According to PBEsol+D3(BJ), a nanosheet of S2Sn (bilayer, 180° twist, S on top of Sn) has an EA of 5.65 eV.
At the GLLB-SC level, trigonal Mo2S3Se [P3m1] (remark: doubtful) shows an effective mass of electrons of 0.59 m0.
At the DFT-LDA level, cubic BeCoFeSi [F-43m] (remark: doubtful) shows a density of states N(E) averaged over approximately EF ± 0.4 eV of 0.559 states/eV per atom.
At the DFT (PBEsol) level, hexagonal CoPd [P-6m2] (superlattice, 1/1 stacking) shows a mean atomic volume of 12.8 A^3/atom.
According to r2SCAN meta-GGA, trigonal CoNiSSe [P3m1] (superlattice, 1/1 stacking) has a formation energy of -0.26 eV per atom.
According to r2SCAN meta-GGA, trigonal BaMn2O6Sr [P-3m1] (superlattice, 2/2 stacking) (remark: not the ground state) has a density of 5.441 g/cm³, an average nearest-neighbor distance ⟨dNN⟩ of 2.074 Å, an a-axis lattice constant of 5.588 Å, a cell length c of 9.722 Å, an average distance between Ba and its 12 nearest neighbours of 2.908 Å and an average distance between Sr and its 12 nearest neighbours of 2.895 Å.
According to r2SCAN meta-GGA, tetragonal Al2As4GaTi [P-4m2] has a max. atomic spin moment ms of 0.810 μ_B.
According to MACE-MPA-0 (machine-learned potential), monoclinic AuBi4PdSn4 [C2] (superlattice, 1/1 stacking) has a formation energy of -0.12 eV per atom.
According to DFT (PBEsol), a nanosheet of Te2W has a calculated smallest direct gap of 1.122 eV.
At the DFT (PBE) level, orthorhombic FGeSiY3 [Pmm2] (superlattice, 1/1 stacking) shows a density of states N(E) averaged over approximately EF ± 0.4 eV of 0.652 states/eV per atom.
At the PBE0+D3(BJ)-ATM level, a nanosheet of GaInTe2 (2L, parallel, top-layer Te over bottom-layer Ga) (remark: doubtful) shows an EA of 3.52 eV.
At the MACE-MPA-0 (machine-learned potential) level, cubic CoTa2W [Fm-3m] shows a bulk modulus B0 of 250 GPa.